At the LDA level, Zn substituting for Co in CsCl-type CoSi (Pm-3m) (1 in 16) shows a density of states within about 0.4 eV of the Fermi level of 0.795 states/eV per atom, a net spin moment of the cell of 0.001 μB, a largest spin moment on one atom of 0.000 μB and a spin polarisation near the Fermi level of -5.33 %.
According to r²SCAN, a 2D slab of monoclinic B7N4P3 (Cm) (2 layers thick) has a calculated smallest direct gap of 1.051 eV.
According to r2SCAN+D3(BJ)-ATM, the (001) face of monoclinic AlVO3 (P21/m) (14.0 Å slab) (remark: not the ground state; doubtful: it includes the strain energy of another functional's geometry) has a surface energy of 0.81 J/m².
At the r²SCAN level, Ga-site Fe (site 2 of 2) in trigonal Al3Ga2Sc3N8 (P3m1) (1-in-6 replacement) shows a lattice constant a of 3.272 Å, a lattice constant c of 20.92 Å, a mean distance from the doped site to its 4 nearest neighbours of 1.994 Å and a change in volume per atom of 0.149 %.